Calculated properties

* post-reactive complex for Al(CH3)2Cl + AlH3 → AlH(CH3)Cl + AlH2(CH3) (ligand exchange, gas phase), in the singlet electronic state: ωB97X-D3(BJ) Al-C distance (bond that the reaction breaks) 3.85 Å, Al-C Mayer bond order (bond that the reaction breaks) 0.00, Al-H distance (bond that the reaction breaks) 1.75 Å, Al-H Mayer bond order (bond that the reaction breaks) 0.46, Al-H distance (bond that the reaction forms) 1.73 Å, Al-H Mayer bond order (bond that the reaction forms) 0.48